Simulation summary

Compound; Case; Functional; Remark; ΔETS vs. DB⁰ + HF(g) [eV]
Si dangling bond with three Si back-bonds in the near-interface region of Si(001) covered by Al2O3; 0.9 Å into the Si from interface 1, the upper (001) face of Si against Al2O3, total charge 0, reaction: Si• + HF → Si-F + H; r²SCAN+rVV10; "one path at one site in one model; the released atom ends up bonded, not free; more than one step, with one saddle converged; not checked against measurements"; -0.04